Computed values

Q: What does DFT-HSE06 give for rhombohedral LaRh2CoGa4 (R-3m)?
A: The electronic density of states near the Fermi level (within about 0.2 eV) is 0.286 states/eV per atom.

Q: What does HISS give for the (100) surface of V4N3 (I4/mmm) (4.0 Å film)?
A: The electronic density of states near the Fermi level (within about 0.2 eV) is 0.251 states/eV per atom.

Q: What does TM give for a slab model of the (110) surface of HfAgCuIn (about 14 Å thick)?
A: The electronic density of states near the Fermi level (within about 0.2 eV) is 0.426 states/eV per atom.

Task: estimate the DFT-PBEsol result for the (11-20) surface of Zr4CuC2N (R-3m) (4.9 Å film).
Answer: electronic density of states near the Fermi level (within about 0.2 eV) 0.524 states/eV per atom

Task: estimate the DFT-r2SCAN result for the (010) surface of monoclinic Ni2GaS3 (Cc) (10.8 Å film).
Answer: electronic density of states near the Fermi level (within about 0.2 eV) 0.709 states/eV per atom

Q: What does DFT-HSE06 give for the (110) surface of double perovskite Ba2YMoO6 (11.8 Å film)?
A: The electronic density of states near the Fermi level (within about 0.2 eV) is 0.356 states/eV per atom.

Task: estimate the DFT-PBEsol result for the (11-20) surface of Cu7Al (R-3m) (5.2 Å film) (remark: doubtful: the k-mesh, or the interpolation on it, may be too coarse).
Answer: electronic density of states near the Fermi level (within about 0.2 eV) 0.346 states/eV per atom

Task: estimate the DFT-HSE06 result for a (100) film of Ta4Co5 (about 12 Å thick ({110} on the underlying cubic axes)).
Answer: electronic density of states near the Fermi level (within about 0.2 eV) 0.488 states/eV per atom

Q: What does DFT-PBEsol give for a slab model of the (001) surface of Ni3Bi2Te2 (about 12 Å thick (on the ordered crystal's own axes))?
A: The electronic density of states near the Fermi level (within about 0.2 eV) is 0.622 states/eV per atom.

Q: What does DFT-r2SCAN give for Hf2IrSi2 (P4/mbm)?
A: The electronic density of states near the Fermi level (within about 0.2 eV) is 0.368 states/eV per atom.

Task: estimate the DFT-PBEsol result for the (110) surface of cubic YbGa (Pm-3m) (5.0 Å film) (remark: doubtful: two programs disagree under PBEsol).
Answer: electronic density of states near the Fermi level (within about 0.2 eV) 0.838 states/eV per atom

Task: estimate the WC result for the (11-20) surface of rhombohedral ordered SrMg0.5Zn0.5 (R3m) (4.7 Å film).
Answer: electronic density of states near the Fermi level (within about 0.2 eV) 0.770 states/eV per atom

Q: What does DFT-PBEsol give for the (11-20) surface of Mg4Au3Cu (R-3m) (11.4 Å film)?
A: The electronic density of states near the Fermi level (within about 0.2 eV) is 0.343 states/eV per atom.

Q: What does DFT-r2SCAN give for the (010) surface of monoclinic MgPt2Si2 (C2/m) (6.8 Å film)?
A: The electronic density of states near the Fermi level (within about 0.2 eV) is 0.430 states/eV per atom.

Task: estimate the DFT-PBEsol result for the (010) surface of orthorhombic Co3NiCu3 (Imm2) (8.7 Å film).
Answer: electronic density of states near the Fermi level (within about 0.2 eV) 0.894 states/eV per atom, DOS spin polarization near E_F -61.91 % and maximum local spin moment 1.867 μB

Q: What does DFT-r2SCAN give for the (110) surface of monoclinic CoTi2Se4 (C2/m) (10.0 Å film)?
A: The electronic density of states near the Fermi level (within about 0.2 eV) is 0.215 states/eV per atom, the DOS spin polarization near E_F is 50.72 % and the maximum local spin moment is 1.994 μB.

Task: estimate the DFT (LDA) result for the (100) surface of tetragonal CrIr2Rh (I4/mmm) (3.8 Å film).
Answer: electronic density of states near the Fermi level (within about 0.2 eV) 1.588 states/eV per atom

Task: estimate the DFT-r2SCAN result for tetragonal RhPt3 (P4/mmm).
Answer: electronic density of states near the Fermi level (within about 0.2 eV) 1.758 states/eV per atom and average Fermi velocity 3.395 10⁵ m/s

Q: What does DFT-HSE06 give for the (100) surface of tetragonal Sc2HfP2 (P4/mbm) (13.8 Å film)?
A: The electronic density of states near the Fermi level (within about 0.2 eV) is 0.560 states/eV per atom.

Task: estimate the DFT-PBEsol result for tetragonal ordered Hf1.5Zr0.5Pd (P4mm).
Answer: electronic density of states near the Fermi level (within about 0.2 eV) 0.645 states/eV per atom

Task: estimate the SG4 result for orthorhombic TiNb5 (Cmmm).
Answer: electronic density of states near the Fermi level (within about 0.2 eV) 1.573 states/eV per atom

Task: estimate the DFT-PBEsol result for the (100) surface of tetragonal TaNb2CrN2 (P4/nmm) (7.6 Å film) (remark: doubtful).
Answer: electronic density of states near the Fermi level (within about 0.2 eV) 0.695 states/eV per atom, DOS spin polarization near E_F 6.73 % and maximum local spin moment 1.477 μB

Task: estimate the DFT-PBEsol result for the (110) surface of tetragonal TaVW4 (P4/mmm) (4.4 Å film).
Answer: electronic density of states near the Fermi level (within about 0.2 eV) 1.259 states/eV per atom

Q: What does DFT-PBEsol give for the (110) surface of tetragonal MgPd8 (I4/mmm) (11.7 Å film)?
A: The electronic density of states near the Fermi level (within about 0.2 eV) is 1.286 states/eV per atom.